First-principles data

formula, space group, theory, highest lattice vibrational frequency [1/cm], average phonon wavenumber [1/cm], Debye temp. (from avg. phonon frequency) [K], largest phonon DOS gap [1/cm], zero-point energy correction [meV atom⁻¹], mass-specific isochoric heat capacity at 298 K [J/(g K)]
orthorhombic Zr2Se3S, "Pmn2_1, orthorhombic", r²SCAN+rVV10, 311, 165, 317, 0, 30.8, 0.312